## Cs2MnCl6 in Fm-3m, element: Mn
r²SCAN+U+V (U and V by linear response) results
largest moment of an atom by r2SCAN+U+V: 3.72 μB